Computed values

Calculations on the Mo(110)/wz-Al$_{0.67}$Sc$_{0.33}$N(0001)/Mo(110) heterostructure under short-circuit conditions (8 cation planes thick, ordered alloy with zigzag chains of the rarer cation, bcc Mo strained to fit the film, abrupt single-domain model, with Ru in place of the metal of the electrode's first plane at its top interface, polarized away from the top interface, planes counted from the interface that the polarization points away from) with r²SCAN+rVV10 (remark: not checked against measurements; an electrode reconstructed) yield a local cation–anion polar displacement normal to the interface at cation plane 1 of 0.49 Å, a local cation–anion polar displacement normal to the interface at cation plane 2 of 0.49 Å, a local cation–anion polar displacement normal to the interface at cation plane 3 of 0.50 Å, a local cation–anion polar displacement normal to the interface at cation plane 4 of 0.50 Å, a local cation–anion polar displacement normal to the interface at cation plane 5 of 0.50 Å and a local cation–anion polar displacement normal to the interface at cation plane 6 of 0.50 Å.
With r²SCAN+rVV10, we obtain for a wurtzite-structured Zn$_{0.67}$Mg$_{0.33}$O(0001) thin film with nitrogen-terminated WN(0001) top and bottom electrodes shorted together (8 cation monolayers (ML), ordered zigzag-chain arrangement of the rarer cation, NiAs-type WN lattice-matched to the film by strain, ideal abrupt interfaces, one domain, counting starts at the interface at the tail of P) (remark: not checked against measurements; an electrode reconstructed) a local cation–anion polar displacement normal to the interface at cation plane 1 of 0.24 Å, a local cation–anion polar displacement normal to the interface at cation plane 2 of 0.50 Å, a local cation–anion polar displacement normal to the interface at cation plane 3 of 0.57 Å, a local cation–anion polar displacement normal to the interface at cation plane 4 of 0.59 Å, a local cation–anion polar displacement normal to the interface at cation plane 5 of 0.59 Å and a local cation–anion polar displacement normal to the interface at cation plane 6 of 0.59 Å.